{"compound": "W2V2CN3", "space_group": "Pmm2", "system": "+2% biaxial strain in the (001) plane", "method": "GGA-PBEsol", "lattice parameter a [angstrom]": 2.805, "lattice constant b [angstrom]": 2.876, "lattice parameter c [angstrom]": 9.565, "density [g/cc]": 11.27, "mean NN distance [angstrom]": 2.119, "distance from tungsten to the closest atom in its first coordination shell [angstrom]": 2.102}
{"compound": "W3Mo2", "space_group": "C2/m", "method": "GGA-PBEsol", "lattice parameter a [angstrom]": 12.96, "lattice constant b [angstrom]": 4.457, "lattice parameter c [angstrom]": 2.722, "density [g/cc]": 15.85, "mean NN distance [angstrom]": 2.721, "β (conventional cell) [°]": 98.03}
{"compound": "Li4Mg2SiSn", "space_group": "Cmm2", "method": "GGA-PBEsol", "lattice parameter a [angstrom]": 9.190, "lattice constant b [angstrom]": 9.191, "lattice parameter c [angstrom]": 6.556, "density [g/cc]": 2.677, "mean NN distance [angstrom]": 2.709, "distance from silicon to the closest atom in its first coordination shell [angstrom]": 2.761}
{"compound": "PtZrSi2", "space_group": "Pmn21", "system": "+2.4% biaxial strain in the (010) plane", "method": "GGA-PBE", "lattice parameter a [angstrom]": 4.190, "lattice constant b [angstrom]": 5.684, "lattice parameter c [angstrom]": 5.478, "density [g/cc]": 8.720, "mean NN distance [angstrom]": 2.615, "distance from zirconium to the closest atom in its first coordination shell [angstrom]": 2.818}